Computed values

1. bare Cu(111) surface relative to amorphous Al2O3 with 7.2 OH nm⁻², initial uptake of isopropoxodimethylaluminium with no inhibitor, P_prec = 10 Pa: transition-state theory on rev-vdW-DF2//r2SCAN+rVV10 (no better than guessing on published processes) (remark: this method missed its lab check on sticking probabilities; first steps on ideal surfaces, not a film's selectivity; one patch of a glass that a learned potential made; the limits are for a further step that takes 1 s or no time; the slab has a lower form; this approach missed its lab check on selectivity; uptake on Al2O3 may be too high; uptake on Cu(111) may be too high) lower bound on log10 of the ratio of uptake rates, Cu(111) to Al2O3, at 250 °C -1.3, lower bound on log10 of the ratio of uptake rates, Cu(111) to Al2O3, at 350 °C -1.9, upper limit of the common logarithm of the uptake rate on Cu(111) divided by that on Al2O3, 250 °C -0.1, upper limit of the common logarithm of the uptake rate on Cu(111) divided by that on Al2O3, 350 °C -0.4